Task: estimate the r²SCAN+rVV10 result for C4H2Ag2O4 (P21/c).
Answer: electrons per atom (filled shells, O 2p) 4.7 and band centre from the valence band top (filled shells, O 2p) -4.15 eV